Relaxed structures from a DFT study of Ge on Al's site next to Si on Al's site in Al2O3 (R-3c)

They can include metastable forms, forms that only their symmetry keeps from distorting, and reference structures, such as a clean host or a free molecule. Many lattices were held, and may come from another functional. Learned potentials proposed many of the starting structures, and made any amorphous part.

A supercell with the defect (30 Al, 1 Ge, 48 O and 1 Si atoms, charge -2), relaxed in r2SCAN:
80
Lattice="4.7596 8.2438 0 9.5191 0 0 4.7596 -2.7479 -8.6642" pbc="T T T"
Al 14.258 -0.023 -8.444
Al 16.69 4.115 -8.445
Al 11.89 4.151 -8.444
Al 9.519 0 -8.283
O 10.504 -1.492 -7.652
O 7.735 -0.107 -7.653
O 10.318 1.6 -7.651
O 5.659 -1.392 -7.578
O 12.638 -0.099 -7.592
O 14.976 1.482 -7.576
O 8.045 2.75 -7.593
O 12.832 2.777 -7.577
O 10.244 4.039 -7.578
O 15.028 3.986 -7.577
O 12.633 5.594 -7.592
O 17.415 5.598 -7.579
Al 7.096 1.413 -6.766
Al 11.955 1.392 -6.766
Al 14.267 5.438 -6.766
Al 9.519 5.496 -6.752
Al 7.072 -1.423 -6.311
Al 11.976 -1.409 -6.311
Al 14.279 2.747 -6.262
Al 9.511 2.832 -6.312
Ge 9.52 0 -5.702
O 4.078 -1.49 -5.42
O 6.431 0.117 -5.42
O 11.502 0.112 -5.438
O 13.439 1.406 -5.393
O 8.431 1.66 -5.437
O 11.166 2.615 -5.42
O 6.342 2.69 -5.393
O 13.54 4.146 -5.393
O 8.77 4.275 -5.42
O 10.952 5.458 -5.419
O 15.723 5.511 -5.419
O 13.387 6.469 -5.437
Al 4.785 -0.009 -4.557
Al 7.135 4.148 -4.557
Al 11.879 4.105 -4.557
Al 7.097 1.441 -4.113
Al 11.979 1.377 -4.113
Al 14.242 5.425 -4.113
Al 9.519 5.496 -4.079
Si 9.52 0.001 -3.503
O 10.422 4.097 -3.253
O 7.857 5.413 -3.251
O 10.278 6.978 -3.252
O 3.333 -0.008 -3.239
O 7.928 0.078 -3.152
O 5.488 1.272 -3.231
O 7.859 2.892 -3.238
O 12.637 2.857 -3.231
O 5.674 4.116 -3.231
O 12.605 5.361 -3.238
O 10.383 1.339 -3.149
O 15.005 6.827 -3.149
Al 4.761 2.747 -2.335
Al 9.496 2.726 -2.318
Al 7.132 6.901 -2.318
Al 11.931 6.861 -2.319
Al 4.765 -0.005 -1.911
Al 7.142 4.128 -1.91
Al 11.894 4.119 -1.91
O 1.789 -0.15 -1.057
O 6.392 -0.132 -1.07
O 4.047 1.486 -1.067
O 8.754 1.622 -1.058
O 6.21 2.76 -1.066
O 10.971 2.774 -1.069
O 4.026 3.995 -1.067
O 8.783 4.07 -1.085
O 6.438 5.6 -1.07
O 11.123 5.569 -1.086
O 8.656 6.847 -1.085
O 13.258 6.769 -1.058
Al 2.352 1.347 -0.307
Al 7.177 1.363 -0.307
Al 4.751 5.534 -0.308
Al 9.52 5.496 -0.237

A supercell with the defect (30 Al, 1 Ge, 48 O and 1 Si atoms, charge -2), relaxed in HSE06:
80
Lattice="4.7596 8.2438 0 9.5191 0 0 4.7596 -2.7479 -8.6642" pbc="T T T"
Al 14.258 -0.023 -8.442
Al 16.689 4.114 -8.442
Al 11.891 4.151 -8.441
Al 9.519 0 -8.284
O 10.505 -1.491 -7.652
O 7.735 -0.108 -7.653
O 10.316 1.601 -7.651
O 5.66 -1.393 -7.578
O 12.638 -0.098 -7.591
O 14.976 1.482 -7.576
O 8.044 2.75 -7.591
O 12.832 2.777 -7.576
O 10.242 4.039 -7.578
O 15.027 3.986 -7.576
O 12.634 5.593 -7.591
O 17.415 5.599 -7.578
Al 7.097 1.412 -6.767
Al 11.954 1.392 -6.767
Al 14.267 5.439 -6.767
Al 9.519 5.496 -6.752
Al 7.072 -1.425 -6.311
Al 11.978 -1.408 -6.311
Al 14.279 2.747 -6.259
Al 9.509 2.833 -6.312
Ge 9.52 0 -5.707
O 4.079 -1.49 -5.419
O 6.432 0.117 -5.42
O 11.499 0.113 -5.439
O 13.439 1.406 -5.392
O 8.432 1.657 -5.439
O 11.166 2.614 -5.42
O 6.343 2.689 -5.393
O 13.54 4.147 -5.393
O 8.77 4.276 -5.42
O 10.952 5.457 -5.419
O 15.723 5.511 -5.419
O 13.389 6.471 -5.438
Al 4.785 -0.009 -4.558
Al 7.135 4.148 -4.558
Al 11.879 4.105 -4.558
Al 7.097 1.441 -4.113
Al 11.979 1.377 -4.113
Al 14.242 5.425 -4.113
Al 9.52 5.496 -4.076
Si 9.52 0 -3.506
O 10.422 4.097 -3.252
O 7.857 5.413 -3.251
O 10.279 6.979 -3.252
O 3.333 -0.009 -3.238
O 7.932 0.078 -3.15
O 5.488 1.271 -3.232
O 7.859 2.892 -3.238
O 12.636 2.857 -3.232
O 5.674 4.117 -3.232
O 12.605 5.361 -3.238
O 10.382 1.336 -3.149
O 15.004 6.83 -3.149
Al 4.761 2.748 -2.337
Al 9.496 2.726 -2.317
Al 7.133 6.901 -2.317
Al 11.931 6.86 -2.318
Al 4.765 -0.006 -1.91
Al 7.142 4.128 -1.909
Al 11.893 4.12 -1.909
O 1.793 -0.151 -1.055
O 6.393 -0.132 -1.07
O 4.048 1.486 -1.068
O 8.753 1.627 -1.056
O 6.209 2.762 -1.067
O 10.971 2.774 -1.07
O 4.025 3.994 -1.067
O 8.783 4.071 -1.085
O 6.438 5.6 -1.07
O 11.122 5.568 -1.085
O 8.657 6.847 -1.084
O 13.254 6.766 -1.056
Al 2.353 1.347 -0.31
Al 7.176 1.364 -0.309
Al 4.75 5.533 -0.31
Al 9.52 5.496 -0.238

A supercell with the defect (30 Al, 1 Ge, 48 O and 1 Si atoms, charge -2), relaxed in PBEsol:
80
Lattice="4.7596 8.2438 0 9.5191 0 0 4.7596 -2.7479 -8.6642" pbc="T T T"
Al 14.258 -0.022 -8.444
Al 16.689 4.115 -8.444
Al 11.891 4.151 -8.444
Al 9.52 -0.001 -8.301
O 10.501 -1.491 -7.652
O 7.737 -0.104 -7.653
O 10.317 1.597 -7.65
O 5.66 -1.39 -7.58
O 12.634 -0.103 -7.594
O 14.974 1.482 -7.576
O 8.05 2.75 -7.595
O 12.833 2.778 -7.576
O 10.244 4.037 -7.58
O 15.028 3.985 -7.576
O 12.631 5.599 -7.594
O 17.412 5.599 -7.58
Al 7.098 1.414 -6.767
Al 11.955 1.389 -6.766
Al 14.264 5.44 -6.766
Al 9.519 5.496 -6.753
Al 7.072 -1.418 -6.309
Al 11.971 -1.412 -6.309
Al 14.279 2.748 -6.263
Al 9.516 2.828 -6.31
Ge 9.52 -0.001 -5.716
O 4.078 -1.492 -5.421
O 6.432 0.12 -5.421
O 11.505 0.107 -5.427
O 13.437 1.406 -5.394
O 8.433 1.664 -5.427
O 11.169 2.613 -5.42
O 6.344 2.688 -5.395
O 13.541 4.149 -5.394
O 8.771 4.276 -5.421
O 10.951 5.459 -5.42
O 15.72 5.51 -5.419
O 13.381 6.469 -5.426
Al 4.783 -0.01 -4.561
Al 7.136 4.147 -4.561
Al 11.88 4.107 -4.561
Al 7.097 1.44 -4.11
Al 11.978 1.377 -4.109
Al 14.243 5.425 -4.109
Al 9.52 5.496 -4.076
Si 9.52 0.001 -3.509
O 10.422 4.096 -3.253
O 7.856 5.413 -3.251
O 10.279 6.98 -3.252
O 3.334 -0.009 -3.237
O 5.484 1.27 -3.232
O 7.859 2.894 -3.237
O 12.637 2.861 -3.232
O 5.677 4.114 -3.232
O 12.603 5.36 -3.236
O 7.921 0.085 -3.144
O 10.393 1.342 -3.142
O 15.002 6.818 -3.142
Al 4.761 2.748 -2.343
Al 9.497 2.725 -2.322
Al 7.132 6.9 -2.321
Al 11.931 6.861 -2.322
Al 4.764 -0.004 -1.909
Al 7.143 4.126 -1.908
Al 11.895 4.121 -1.909
O 1.775 -0.152 -1.062
O 6.389 -0.134 -1.068
O 4.045 1.489 -1.067
O 8.763 1.611 -1.063
O 6.208 2.758 -1.066
O 10.972 2.778 -1.067
O 4.03 3.995 -1.067
O 8.785 4.067 -1.084
O 6.442 5.597 -1.067
O 11.125 5.571 -1.085
O 8.653 6.848 -1.083
O 13.263 6.782 -1.063
Al 2.347 1.344 -0.311
Al 7.182 1.36 -0.311
Al 4.751 5.539 -0.311
Al 9.52 5.496 -0.237

A supercell with the defect (30 Al, 1 Ge, 48 O and 1 Si atoms, charge -2), relaxed in RPBE:
80
Lattice="4.7596 8.2438 0 9.5191 0 0 4.7596 -2.7479 -8.6642" pbc="T T T"
Al 14.258 -0.025 -8.446
Al 16.691 4.116 -8.446
Al 11.889 4.152 -8.445
Al 9.52 0 -8.293
O 10.498 -1.494 -7.654
O 7.736 -0.1 -7.655
O 10.322 1.596 -7.652
O 5.656 -1.391 -7.58
O 12.636 -0.1 -7.595
O 14.976 1.478 -7.576
O 8.047 2.749 -7.596
O 12.828 2.779 -7.576
O 10.246 4.041 -7.58
O 15.031 3.989 -7.576
O 12.633 5.596 -7.595
O 17.414 5.595 -7.58
Al 7.099 1.415 -6.766
Al 11.955 1.388 -6.765
Al 14.263 5.44 -6.765
Al 9.519 5.496 -6.753
Al 7.071 -1.417 -6.311
Al 11.972 -1.413 -6.311
Al 14.279 2.748 -6.264
Al 9.517 2.83 -6.311
Ge 9.52 -0.001 -5.719
O 4.077 -1.488 -5.421
O 6.432 0.117 -5.419
O 11.506 0.101 -5.423
O 13.441 1.406 -5.394
O 8.438 1.668 -5.424
O 11.165 2.614 -5.419
O 6.343 2.692 -5.394
O 13.538 4.145 -5.394
O 8.768 4.274 -5.421
O 10.954 5.457 -5.42
O 15.723 5.512 -5.418
O 13.375 6.471 -5.422
Al 4.784 -0.01 -4.56
Al 7.136 4.148 -4.56
Al 11.879 4.106 -4.56
Al 7.098 1.44 -4.109
Al 11.978 1.377 -4.109
Al 14.243 5.426 -4.109
Al 9.52 5.496 -4.075
Si 9.52 0.001 -3.513
O 10.417 4.095 -3.253
O 7.857 5.418 -3.251
O 10.283 6.976 -3.252
O 3.331 -0.01 -3.235
O 5.487 1.274 -3.232
O 7.861 2.89 -3.235
O 12.639 2.856 -3.231
O 5.672 4.114 -3.231
O 12.605 5.363 -3.235
O 7.923 0.086 -3.146
O 10.392 1.34 -3.144
O 15.001 6.819 -3.144
Al 4.761 2.748 -2.34
Al 9.496 2.722 -2.322
Al 7.129 6.902 -2.321
Al 11.934 6.862 -2.322
Al 4.764 -0.004 -1.909
Al 7.142 4.126 -1.909
Al 11.895 4.121 -1.909
O 1.761 -0.149 -1.063
O 6.388 -0.129 -1.069
O 4.043 1.485 -1.067
O 8.768 1.598 -1.064
O 6.213 2.758 -1.065
O 10.976 2.776 -1.069
O 4.027 3.999 -1.066
O 8.782 4.068 -1.084
O 6.438 5.594 -1.068
O 11.125 5.569 -1.084
O 8.655 6.849 -1.083
O 13.272 6.793 -1.064
Al 2.346 1.343 -0.314
Al 7.184 1.36 -0.314
Al 4.75 5.541 -0.314
Al 9.52 5.496 -0.236
